Calculated properties

| Formula | Case | Functional | Remark | Average distance between the defect B and its 3 neighbouring Ge atoms in a supercell of 64 lattice sites sampled at a single k-point [angstrom] |
|---|---|---|---|---|
| zinc-blende Si₀.₅Ge₀.₅ | complex formed by substitutional B on the Si site and a Si vacancy defect, ordered phase of the alloy, net charge -1, Cs point symmetry | PBEsol at r2SCAN's lattice | another spin is lower in r2SCAN | 2.122 |